Crystal, Space group, Method, Lowest optical phonon at the zone centre (negative if imaginary) [cm⁻¹]
Nb4Mo3Ru2, P-3m1, PBEsol, 126.0